Computed values

When PtCuAgIn (space group F-43m) is calculated with r²SCAN, the In 5s orbital occupancy per atom is 1.2, the centroid of the occupied In 5s PDOS (EF = 0) is -6.74 eV, the In 5p orbital occupancy per atom is 2.5 and the centroid of the occupied In 5p PDOS (EF = 0) is -3.90 eV.